DFT results

Q: What does PET-MAD-S 1.6 (machine-learned potential) give for Pb₃Sc₂Ge (space group Pm, no. 6)?
A: The shear modulus (VRH average) is 22.08 GPa, the aggregate Young's modulus Y (VRH) is 59.30 GPa, the ΔE_mix vs. Cmcm ScGe₂ and Cmcm ScPb₂ is 73.02 meV atom⁻¹, the Poisson's ratio from the Hill-averaged bulk and shear moduli is 0.343, the aggregate compressional wave velocity V_P is 3.203 km/s and the transverse elastic wave velocity in the polycrystal is 1.567 km/s.

Task: estimate the PET-MAD-S 1.6 (machine-learned potential) result for V₅NbC₄ (space group P4/m, no. 83).
Answer: shear modulus (VRH average) 99.24 GPa, aggregate Young's modulus Y (VRH) 264.4 GPa, highest Γ-point phonon frequency of the simulation cell 671.7 cm⁻¹, ΔE_mix vs. P4/mbm Nb₃C₂ and P4/mbm V₃C₂ 70.12 meV atom⁻¹, Poisson's ratio from the Hill-averaged bulk and shear moduli 0.332 and aggregate compressional wave velocity V_P 7.650 km/s

Q: What does MACE-MPA-0 (machine-learned potential) give for Zr₃HfO (space group Pm3̄m, no. 221)?
A: The shear modulus (VRH average) is 52.64 GPa, the aggregate Young's modulus Y (VRH) is 138.4 GPa, the elastic tensor component C11 is 164.7 GPa, the elastic tensor component C12 is 104.8 GPa, the elastic tensor component C44 is 76.80 GPa and the Poisson's ratio from the Hill-averaged bulk and shear moduli is 0.315.

Q: What does DFT-PBEsol give for InLaCa₂S₄ (space group P2/m, no. 10)?
A: The shear modulus (VRH average) is 25.21 GPa, the aggregate Young's modulus Y (VRH) is 65.19 GPa, the highest Γ-point phonon frequency of the simulation cell is 255.8 cm⁻¹, the Poisson's ratio from the Hill-averaged bulk and shear moduli is 0.293, the aggregate compressional wave velocity V_P is 4.691 km/s and the transverse elastic wave velocity in the polycrystal is 2.539 km/s.

Q: What does DFT-r2SCAN give for ordered ZrSiTe₀.₅S₀.₅ (space group P4mm, no. 99)?
A: The shear modulus (VRH average) is 61.56 GPa, the aggregate Young's modulus Y (VRH) is 144.3 GPa, the elastic tensor component C11 is 229.6 GPa, the elastic tensor component C12 is 45.46 GPa, the elastic tensor component C13 is 40.34 GPa and the elastic tensor component C33 is 65.50 GPa.

Q: What does PET-OMAD-S (machine-learned potential) give for PdRuSb (space group F4̄3m, no. 216)?
A: The shear modulus (VRH average) is 53.31 GPa, the aggregate Young's modulus Y (VRH) is 144.1 GPa, the elastic tensor component C11 is 236.7 GPa, the elastic tensor component C12 is 123.8 GPa, the elastic tensor component C44 is 51.29 GPa and the Poisson's ratio from the Hill-averaged bulk and shear moduli is 0.351.

Q: What does WC give for SrLi₂AsH (space group Cmcm, no. 63)?
A: The shear modulus (VRH average) is 29.85 GPa, the aggregate Young's modulus Y (VRH) is 71.45 GPa, the Poisson's ratio from the Hill-averaged bulk and shear moduli is 0.197, the aggregate compressional wave velocity V_P is 4.775 km/s, the transverse elastic wave velocity in the polycrystal is 2.933 km/s and the elastic-constant Debye temperature T_D is 374.9 K.

Task: estimate the PET-MAD-S 1.6+D3(BJ) (machine-learned potential) result for AgInTeSe (space group I212121).
Answer: shear modulus (VRH average) 12.61 GPa, aggregate Young's modulus Y (VRH) 34.64 GPa, ΔE_mix vs. I4̄2d AgInTe₂ and I4̄2d AgInSe₂ 7.937 meV atom⁻¹, Poisson's ratio from the Hill-averaged bulk and shear moduli 0.373, aggregate compressional wave velocity V_P 3.256 km/s and transverse elastic wave velocity in the polycrystal 1.464 km/s

Q: What does DFT-PBEsol give for BiCuSrSe₃ (space group P2₁/m, no. 11)?
A: The shear modulus (VRH average) is 23.39 GPa, the aggregate Young's modulus Y (VRH) is 59.98 GPa, the Poisson's ratio from the Hill-averaged bulk and shear moduli is 0.282, the aggregate compressional wave velocity V_P is 3.459 km/s and the transverse elastic wave velocity in the polycrystal is 1.905 km/s.

Task: estimate the PET-OMAD-S (machine-learned potential) result for MgYGe (space group I4/mmm).
Answer: shear modulus (VRH average) 47.18 GPa, aggregate Young's modulus Y (VRH) 114.2 GPa, elastic tensor component C11 116.1 GPa, elastic tensor component C12 60.24 GPa, elastic tensor component C13 23.13 GPa and elastic tensor component C33 146.3 GPa

Task: estimate the PET-OMAD-S+D3(BJ) (machine-learned potential) result for InAl4GaSe5S (space group Cm).
Answer: shear modulus (VRH average) 20.18 GPa, aggregate Young's modulus Y (VRH) 51.32 GPa, highest Γ-point phonon frequency of the simulation cell 449.8 cm⁻¹, ΔE_mix vs. Cm InGa₅Se₅S and Cm InAl₅Se₅S -8.552 meV atom⁻¹ and Poisson's ratio from the Hill-averaged bulk and shear moduli 0.271

Task: estimate the PET-OMat-S (machine-learned potential) result for SnCsSb (space group P6₃mc, no. 186).
Answer: shear modulus (VRH average) 8.99 GPa, aggregate Young's modulus Y (VRH) 23.41 GPa, elastic tensor component C11 30.37 GPa, elastic tensor component C12 18.22 GPa, elastic tensor component C13 12.48 GPa and elastic tensor component C33 30.15 GPa

Task: estimate the SevenNet-0 (machine-learned potential) result for V2CrB6 (space group P6/mmm).
Answer: shear modulus (VRH average) 59.19 GPa, aggregate Young's modulus Y (VRH) 166.2 GPa, elastic tensor component C11 490.4 GPa, elastic tensor component C12 325.4 GPa, elastic tensor component C13 188.0 GPa and elastic tensor component C33 335.0 GPa

Task: estimate the PET-MAD-S 1.6 (machine-learned potential) result for ordered Sr₀.₅Ca₀.₅Te₂ (space group P4/nbm, no. 125).
Answer: shear modulus (VRH average) 20.37 GPa, aggregate Young's modulus Y (VRH) 51.50 GPa, elastic tensor component C11 60.29 GPa, elastic tensor component C12 42.65 GPa, elastic tensor component C13 18.31 GPa and elastic tensor component C33 54.88 GPa

Q: What does SevenNet-l3i5 (machine-learned potential) give for Ni12AlSi3 (space group P4/mmm)?
A: The shear modulus (VRH average) is 77.60 GPa, the aggregate Young's modulus Y (VRH) is 206.7 GPa, the elastic tensor component C11 is 270.3 GPa, the elastic tensor component C12 is 171.2 GPa, the elastic tensor component C13 is 172.2 GPa and the elastic tensor component C33 is 271.3 GPa.

Task: estimate the PET-OMat-S (machine-learned potential) result for Cu₂TlKCl₄ (space group I222, no. 23).
Answer: shear modulus (VRH average) 3.60 GPa, aggregate Young's modulus Y (VRH) 9.72 GPa, Poisson's ratio from the Hill-averaged bulk and shear moduli 0.350, aggregate compressional wave velocity V_P 2.050 km/s, transverse elastic wave velocity in the polycrystal 0.986 km/s and elastic-constant Debye temperature T_D 107.8 K

Task: estimate the EAM (force field) result for Ni4Au2CuAg2 (space group C2/m).
Answer: shear modulus (VRH average) 29.17 GPa, aggregate Young's modulus Y (VRH) 81.11 GPa, highest Γ-point phonon frequency of the simulation cell 216.6 cm⁻¹, ΔE_mix vs. C2/m Ni₄Au₂Ag₃ and C2/m Ni₄Au₂Cu₃ -5.287 meV atom⁻¹, Poisson's ratio from the Hill-averaged bulk and shear moduli 0.390 and aggregate compressional wave velocity V_P 3.681 km/s

Task: estimate the SevenNet-0 (machine-learned potential) result for Al₂Sc₂YN₅ (space group C2/m, no. 12).
Answer: shear modulus (VRH average) 104.4 GPa, aggregate Young's modulus Y (VRH) 268.2 GPa, highest Γ-point phonon frequency of the simulation cell 737.3 cm⁻¹, Poisson's ratio from the Hill-averaged bulk and shear moduli 0.284, aggregate compressional wave velocity V_P 8.732 km/s and transverse elastic wave velocity in the polycrystal 4.793 km/s

Task: estimate the DFT-HSE06 result for Au₃Rb₂CsAs₂ (space group R3̄m, no. 166).
Answer: shear modulus (VRH average) 8.30 GPa, aggregate Young's modulus Y (VRH) 21.69 GPa, elastic tensor component C11 27.56 GPa, elastic tensor component C12 9.33 GPa, elastic tensor component C13 15.03 GPa and elastic tensor component C33 41.50 GPa

Q: What does MACE-MPA-0 (machine-learned potential) give for Ti₄W₂VNbC₈ (space group C2/m, no. 12)?
A: The shear modulus (VRH average) is 185.4 GPa, the aggregate Young's modulus Y (VRH) is 462.9 GPa, the highest Γ-point phonon frequency of the simulation cell is 720.7 cm⁻¹, the ΔE_mix vs. R3̄m NbWTi₂C₄ and R3̄m VWTi₂C₄ is -0.707 meV atom⁻¹, the Poisson's ratio from the Hill-averaged bulk and shear moduli is 0.249 and the aggregate compressional wave velocity V_P is 8.248 km/s.

Q: What does PET-OMat-S (machine-learned potential) give for AgNaC₂ (space group P4/mmm, no. 123)?
A: The shear modulus (VRH average) is 17.61 GPa, the aggregate Young's modulus Y (VRH) is 45.74 GPa and the Poisson's ratio from the Hill-averaged bulk and shear moduli is 0.299.

Q: What does PET-MAD-S 1.6 (machine-learned potential) give for Al₂ZnPtY (space group I4mm, no. 107)?
A: The shear modulus (VRH average) is 28.58 GPa, the aggregate Young's modulus Y (VRH) is 78.04 GPa, the elastic tensor component C11 is 112.3 GPa, the elastic tensor component C12 is 80.55 GPa, the elastic tensor component C13 is 91.41 GPa and the elastic tensor component C33 is 126.0 GPa.

Task: estimate the PET-OMat-S (machine-learned potential) result for Ta2Pt (space group I4/mcm).
Answer: shear modulus (VRH average) 96.01 GPa, aggregate Young's modulus Y (VRH) 252.7 GPa, elastic tensor component C11 355.2 GPa, elastic tensor component C12 199.0 GPa, elastic tensor component C13 110.8 GPa and elastic tensor component C33 510.5 GPa

Task: estimate the DFT-PBEsol result for ordered Cs₀.₅Rb₀.₅BrF (space group I4mm, no. 107).
Answer: shear modulus (VRH average) 7.63 GPa, aggregate Young's modulus Y (VRH) 20.32 GPa, elastic tensor component C11 27.42 GPa, elastic tensor component C12 12.72 GPa and elastic tensor component C13 12.96 GPa

Task: estimate the vdW-DF2 result for H₄NI (space group P4/nmm, no. 129).
Answer: shear modulus (VRH average) 5.91 GPa, aggregate Young's modulus Y (VRH) 15.14 GPa, elastic tensor component C11 20.03 GPa, elastic tensor component C12 14.22 GPa, elastic tensor component C13 4.18 GPa and elastic tensor component C33 19.79 GPa

Task: estimate the PET-OMat-S (machine-learned potential) result for AlCuFe (space group P4/nmm, no. 129).
Answer: shear modulus (VRH average) 62.04 GPa, aggregate Young's modulus Y (VRH) 160.0 GPa, elastic tensor component C11 153.4 GPa, elastic tensor component C12 108.8 GPa, elastic tensor component C13 108.3 GPa and elastic tensor component C33 187.8 GPa

Task: estimate the MACE-MPA-0 (machine-learned potential) result for ordered BaSn₀.₇₅Ge₂.₂₅ (space group Cm, no. 8).
Answer: shear modulus (VRH average) 18.80 GPa, aggregate Young's modulus Y (VRH) 48.94 GPa, highest Γ-point phonon frequency of the simulation cell 177.8 cm⁻¹, ΔE_mix vs. I4/mmm BaGe₃ and I4/mmm BaSn₃ -3.622 meV atom⁻¹, Poisson's ratio from the Hill-averaged bulk and shear moduli 0.302 and aggregate compressional wave velocity V_P 3.327 km/s

Q: What does SevenNet-l3i5 (machine-learned potential) give for Al₃CuNi₂ (space group P4/mmm, no. 123)?
A: The shear modulus (VRH average) is 42.67 GPa, the aggregate Young's modulus Y (VRH) is 117.0 GPa, the elastic tensor component C11 is 194.5 GPa, the elastic tensor component C12 is 139.3 GPa, the elastic tensor component C13 is 140.0 GPa and the elastic tensor component C33 is 154.3 GPa.

Q: What does PET-OMat-S (machine-learned potential) give for Cu₅Ta (space group P4/mmm, no. 123)?
A: The shear modulus (VRH average) is 45.45 GPa, the aggregate Young's modulus Y (VRH) is 123.6 GPa, the elastic tensor component C11 is 211.6 GPa, the elastic tensor component C12 is 117.7 GPa, the elastic tensor component C13 is 134.9 GPa and the elastic tensor component C33 is 148.6 GPa.

Task: estimate the DFT-PBEsol result for CdHg2ZnS4 (space group P3m1).
Answer: shear modulus (VRH average) 18.69 GPa, aggregate Young's modulus Y (VRH) 51.02 GPa, elastic tensor component C11 85.11 GPa, elastic tensor component C12 50.93 GPa, elastic tensor component C13 46.51 GPa and elastic tensor component C33 112.3 GPa

Q: What does PET-OMAD-S (machine-learned potential) give for MgAg2TiS4 (space group I-4)?
A: The shear modulus (VRH average) is 14.24 GPa, the aggregate Young's modulus Y (VRH) is 39.74 GPa, the elastic tensor component C11 is 77.09 GPa, the elastic tensor component C12 is 57.18 GPa, the elastic tensor component C13 is 56.52 GPa and the elastic tensor component C33 is 75.95 GPa.

Task: estimate the SevenNet-l3i5 (machine-learned potential) result for PdNi₃Y₄As₄ (space group Pmm2, no. 25).
Answer: shear modulus (VRH average) 38.56 GPa, aggregate Young's modulus Y (VRH) 103.5 GPa, highest Γ-point phonon frequency of the simulation cell 270.5 cm⁻¹, Poisson's ratio from the Hill-averaged bulk and shear moduli 0.342, aggregate compressional wave velocity V_P 4.862 km/s and transverse elastic wave velocity in the polycrystal 2.380 km/s